DFT results

Crystal  System  Theory  d(Al–H) of the breaking bond [Å]  Mayer bond order of the breaking Al–H bond  Forming H–H bond length [Å]  Mayer bond index of the incipient H–H bond
abstraction transition state of AlH(CH3)2(g) + H(g) → Al(CH3)2(g) + H2(g)  on the S = 1/2 spin surface  ωB97X-D3(BJ)  1.82  0.44  0.96  0.42